First-principles data

InSbSe2Te (R3m), neutral selenium antisite on the antimony site, 35-atom cell; B3LYP; total spin moment m_s of the cell: 1 Bohr magnetons; maximum site-projected spin moment: 0.191 Bohr magnetons